First-principles data

r2SCAN run on CuAlSeS in I212121 finished: quadrupole coupling size (S) = 7.81 MHz, highest NQR line (S) = 4.16 MHz
r2SCAN run on PmLiSe2 in R-3m finished: distance to the next valence band = 0.14 eV
r2SCAN run on Ni4Mg8Y in I4/mmm finished: states at the Fermi level per eV per atom of its element (Y 4d) = 1.42, states at the Fermi level per eV per atom of its element (Ni 3d) = 0.44
r2SCAN run on Gd5Sn3O in P63/mcm finished: electrons per atom (filled shells, Sn 5p) = 3.0, band centre from the Fermi level (filled shells, Sn 5p) = -1.85 eV, electrons per atom (filled shells, O 2p) = 4.9, band centre from the Fermi level (filled shells, O 2p) = -5.06 eV